{"formula": "NH4(HF)4F", "sg": "#88", "xc": "r²SCAN+rVV10", "highest phonon frequency [cm-1]": 3444, "highest longitudinal phonon frequency at gamma [cm-1]": 3444, "mean phonon frequency [cm-1]": 1082, "Debye temperature of the mean phonon frequency [K]": 2075, "widest phonon gap [cm-1]": 1209, "zero point energy [meV/atom]": 201.2}
{"formula": "marcasite-type FeSe2", "sg": "Pnnm", "xc": "DFT-r2SCAN", "isochoric specific heat at 298 K [J/(g K)]": 0.317}